First-principles data

Ru(0001) with a quarter monolayer of atomic oxygen adsorbed at hcp hollows in a (2×2) arrangement, reacted AlMe3 (split into C2H6Al (on O and Ru) and CH3 (on Ru)), surface concentration Γ = 0.99 nm⁻²; r2SCAN on r2SCAN+rVV10 geometries (remark: other products may be lower); WF after adsorption: 4.52 eV
bare Mo(110), reacted XeF2 (split into Xe (on Mo) and 2 × F (on Mo)), coverage 0.89 per nm²; r2SCAN on r2SCAN+rVV10 geometries (remark: other products may be lower); WF after adsorption: 4.24 eV
bare W(110), intact adsorbed NMe3, coverage 0.88 per nm²; r2SCAN on r2SCAN+rVV10 geometries; WF after adsorption: 3.83 eV
pristine TiN(100), intact adsorbed AlMe2Cl, surface concentration Γ = 0.86 nm⁻²; r2SCAN on r2SCAN+rVV10 geometries; WF after adsorption: 3.24 eV
pristine RuAl(110), intact adsorbed SiMe3(OMe), surface concentration Γ = 1.00 nm⁻²; r2SCAN on r2SCAN+rVV10 geometries (remark: at best metastable, as a reacted form is lower); WF after adsorption: 3.56 eV
bare Ir(111), adsorbed product of the step MoF6 → MoF5* + F*, coverage 0.98 per nm²; r2SCAN on r2SCAN+rVV10 geometries (remark: the product may have lower forms); WF after adsorption: 6.38 eV
clean NiSi(010) (Pnma setting, b the shortest axis), reacted ZnEt2 (split into C2H5Zn (on Ni and Si) and C2H5 (on Si)), surface concentration Γ = 0.44 nm⁻²; r2SCAN on r2SCAN+rVV10 geometries (remark: the thin slab distorts; the surface is metastable, as it has a lower form; other products may be lower); WF after adsorption: 4.50 eV